DFT results

La4SnPb3O4 (space group I4mm) / r2SCAN / energy of mixing from LaSnO and LaPbO in the P4/nmm structure 1.421 meV/atom